Simulation summary

| formula | symmetry | theory | result |
|---|---|---|---|
| orthorhombic Ge7Ru2Y3 | Cmmm | DFT (r2SCAN) | closest Ru–Ge contact distance 2.39 Å; closest Y–Ge contact distance 3.02 Å |
| Fe2Ni3Pd3 | Pmmm | DFT (r2SCAN) | closest Fe–Ni contact distance 2.55 Å; closest Ni–Pd contact distance 2.56 Å |
| orthorhombic Cl2F2Pu | Cmmm | r2SCAN+rVV10 | closest Pu–F contact distance 2.03 Å; closest Pu–Cl contact distance 2.69 Å |
| Mg7Sn5 | C2/m | DFT (r2SCAN) | closest Mg–Sn contact distance 2.81 Å |
| orthorhombic GePd2Rh | Fmmm | DFT (r2SCAN) | closest Rh–Ge contact distance 2.43 Å; closest Pd–Ge contact distance 2.49 Å |
| trigonal Cu2Mg3Rh | P-3m1 | DFT (r2SCAN) | closest Mg–Cu contact distance 2.64 Å; closest Mg–Rh contact distance 2.69 Å |
| tetragonal Ce2CoRaS5 | I4/mcm | DFT (r2SCAN) | closest Co–S contact distance 2.27 Å; closest Ce–S contact distance 2.83 Å; closest Ra–S contact distance 3.41 Å |
| tetragonal KO7Pu2Rb2 | I4/mmm | DFT (r2SCAN) | closest Pu–O contact distance 1.93 Å; closest Rb–O contact distance 2.92 Å; closest K–O contact distance 2.97 Å |
| trigonal Ca6InMg2 | P-3m1 | DFT (r2SCAN) | closest Ca–In contact distance 3.24 Å; closest Ca–Mg contact distance 3.37 Å |
| monoclinic Sb4Sn8Te3 | C2/m | r2SCAN+rVV10 | closest Sn–Sb contact distance 3.02 Å; closest Sn–Te contact distance 3.07 Å |
| monoclinic Cu3F12NpRb2 | C2 | r2SCAN+rVV10 | closest Cu–F contact distance 1.87 Å; closest Np–F contact distance 2.20 Å; closest Rb–F contact distance 2.92 Å |
| triclinic Ir2Ni2Rh3 | P-1 | DFT (r2SCAN) | closest Ni–Rh contact distance 2.60 Å; closest Rh–Ir contact distance 2.61 Å |
| tetragonal Ga3NiSr | I4mm | DFT (r2SCAN) | closest Ni–Ga contact distance 2.40 Å; closest Sr–Ga contact distance 3.21 Å |
| KCu4Cl7 | Pmn21 | r2SCAN+U+rVV10 | closest Cu–Cl contact distance 2.21 Å; closest K–Cl contact distance 3.29 Å |
| NiCr3(OH)6Cl2 | R-3m | r2SCAN+U | closest O–H contact distance 0.97 Å; closest Cr–O contact distance 2.06 Å; closest Ni–O contact distance 2.09 Å; closest H–Cl contact distance 2.12 Å |
| tetragonal IOTm | P4/nmm | r2SCAN+rVV10 | closest Tm–O contact distance 2.20 Å; closest Tm–I contact distance 3.31 Å |
| monoclinic Bi2CuPd8 | C2/m | DFT (r2SCAN) | closest Pd–Cu contact distance 2.65 Å; closest Pd–Bi contact distance 2.73 Å |
| cubic Ba3In4Ir4 | I-43m | DFT (r2SCAN) | closest Ir–In contact distance 2.64 Å; closest Ba–In contact distance 3.42 Å |
| Sc2FeAu | P4/mmm | DFT (r2SCAN) | closest Sc–Fe contact distance 2.79 Å; closest Sc–Au contact distance 2.92 Å |
| Y2RuGa6 | P-3m1 | DFT (r2SCAN) | closest Ru–Ga contact distance 2.53 Å; closest Y–Ga contact distance 3.04 Å |
| tetragonal MgRh2Zn | P4/mmm | DFT (r2SCAN) | closest Mg–Rh contact distance 2.62 Å; closest Rh–Zn contact distance 2.62 Å |
| SrRh2Si | Pmmn | DFT (r2SCAN) | closest Rh–Si contact distance 2.41 Å; closest Sr–Rh contact distance 3.05 Å |
| tetragonal KPPtS4 | I4/mcm | r2SCAN+rVV10 | closest P–S contact distance 2.06 Å; closest Pt–S contact distance 2.33 Å; closest K–S contact distance 3.27 Å |
| hexagonal Bi2Se6Ta3 | P63/mcm | r2SCAN+rVV10 | closest Ta–Se contact distance 2.58 Å; closest Bi–Se contact distance 2.92 Å |